Simulation summary

## decomposition of adsorbed CHCO to adsorbed CH and adsorbed CO on the Ru(0001) surface
r2SCAN+rVV10//rev-vdW-DF2 results
remark: the same calculation in rev-vdW-DF2 missed its lab check
activation energy (Ea) relative to the adsorbed reactant state: 0.43 eV